Simulation summary

1. YIr2In7 (I4/mmm): DFT-r2SCAN unscreened plasma energy of free electrons 5.02 eV, least unscreened plasma energy over polarisations 4.59 eV, lowest plasmon 12.86 eV, plasmonic quality −ε1/ε2 at 633 nm 0.07, sunlight absorbed by an opaque piece 39 %, daylight through a 10 nm film 25 %
2. F5SbSn (Pbcm, orthorhombic): r2SCAN+rVV10 electrons per atom (filled shells, Sb 5p) 1.2, band centre from the valence band top (filled shells, Sb 5p) -4.18 eV, electrons per atom (filled shells, F 2p) 5.6, band centre from the valence band top (filled shells, F 2p) -3.92 eV
3. Cs2KGdAt6 (Fm-3m): r2SCAN+rVV10 site moments (Gd) 7.01 μB
4. Cu5Ga7Sr (Imm2, orthorhombic): DFT-r2SCAN interband ε2 (3 eV) 13, interband ε2 (5 eV) 6.9
5. Cm3Si2S8I (C2/c, monoclinic): DFT-r2SCAN net moment 7 μB per formula unit, magnetisation 0.25 T
6. Fe5Co3 (C2): DFT-r2SCAN magnetic moment 2.4 μB/atom
7. BaBr8MnPb2 (P2/m, monoclinic): r2SCAN+U+rVV10 electron mass (along b) 0.41 m_e, electron mass (along c) 0.95 m_e, electron mass (normal to the bc plane) 3.3 m_e
8. LaSi3Ta (P63/mmc, hexagonal): DFT-r2SCAN states at the Fermi level per eV per atom of its element (La 5d) 0.30, states at the Fermi level per eV per atom of its element (La 4f) 0.15, states at the Fermi level per eV per atom of its element (Ta 5d) 1.03, states at the Fermi level per eV per atom of its element (Si 3p) 0.23
9. Ga4Mg8Sr (I4/mmm, tetragonal): DFT-r2SCAN volume 21 Å³/atom
10. Tl3Er3ZrSe8 (R-3m): r2SCAN+rVV10 formation energy -1.6 eV/atom
11. CuPdY2 (P4/mmm, tetragonal): DFT-r2SCAN states at the Fermi level per eV per atom of its element (Y 4d) 0.83, states at the Fermi level per eV per atom of its element (Pd 4d) 0.19, states at the Fermi level per eV per atom of its element (Cu 3d) 0.13
12. BNb2Sb (P63/mmc, hexagonal), 121Sb Mössbauer resonance: DFT-r2SCAN isomer shift against InSb (Sb) 0.92 mm/s, quadrupole coupling (Sb) 6.80 mm/s, field gradient Vzz (Sb) -15.5 ×10²¹ V/m², field gradient's asymmetry (Sb) 0.00